Computed values

[r2SCAN+SOC] Al₄GaRhSc (space group #123), neutral rhodium vacancy (V_Rh), 28 atoms/cell: electronic DOS in a window of about ±0.4 eV centered on the Fermi energy = 0.310 states/eV per atom
[optB86b-vdW] AuFe₂Hf₅ (space group #140), neutral gold vacancy (V_Au), 32-atom supercell, elemental reference states (remark: doubtful: it includes the strain energy of another functional's geometry): formation enthalpy = 2.8 eV
[HSE06+D3(BJ)] TaHf₂S₃Te₃ (space group #8), nanosheet, number of layers: 2: electronic DOS in a window of about ±0.2 eV centered on the Fermi energy = 0.326 states/eV per atom
[LDA] YSc2N (space group R-3m), (11-20) surface, 6.5 Å film: electronic DOS in a window of about ±0.2 eV centered on the Fermi energy = 1.267 states/eV per atom
[r2SCAN+D3(BJ)-ATM] SnPt₅Sb (space group #123), neutral platinum vacancy (V_Pt) (10-fold site), 28-atom supercell, elemental reference states: formation enthalpy = 0.8 eV
[rev-vdW-DF2] V₄C₃ (space group #65): electronic DOS in a window of about ±0.4 eV centered on the Fermi energy = 0.603 states/eV per atom
[HSE12] Ti₄Ge₂AlPb (space group #10): computed electronic band gap = 0.0 eV
[PBEsol] WSi2C3 (space group P3m1), Sn substituting for C (next to 1 Si and 3 W), 16.7% Sn: electronic DOS in a window of about ±0.4 eV centered on the Fermi energy = 0.348 states/eV per atom
[r2SCAN] Ta₂Ti₃Ge₃ (space group #193): unit-cell parameter a = 7.620 Å, c lattice constant = 5.304 Å
[PBEsol] Cr3HfTi2N6 (space group P3m1): electronic DOS in a window of about ±0.4 eV centered on the Fermi energy = 0.455 states/eV per atom, spin polarization near the Fermi level = 14.85 %, maximum atom-resolved spin moment = 2.154 μ_B
[GW (G₀W₀@r2SCAN)] ZrV₂MnO₆ (space group #146), neutral hydrogen interstitial (Hᵢ), 40 atoms/cell (remark: doubtful): computed max. energy gap near EF = 0.836 eV, computed occupied-unoccupied gap = 0.836 eV
[r2SCAN] Mg₃CaF₈ (space group #71): mean atomic volume = 12 Å^3/atom
[r2SCAN] AlAgAu₁₄ (space group #123), neutral gold vacancy (V_Au) (site 1 of 5), 32 atoms/cell: electronic DOS in a window of about ±0.4 eV centered on the Fermi energy = 0.285 states/eV per atom
[r2SCAN+rVV10] SiO2 (space group C2/c), Br substituting for O (site 1 of 3), 8.33% Br: total spin magnetic moment of the cell = 1 μ_B, maximum atom-resolved spin moment = 0.144 μ_B
[TASK] ordered PtS₀.₇₅Se₁.₂₅, nanosheet (remark: doubtful): IP = 6.0 eV
[MN12-SX] NiLaSb₂ (space group #129): electronic DOS in a window of about ±0.4 eV centered on the Fermi energy = 0.407 states/eV per atom